DFT results

AM05 run on L11 PtCu, uniaxial strain ε = -1% along [11-20] finished: calculated band gap = 0.00 eV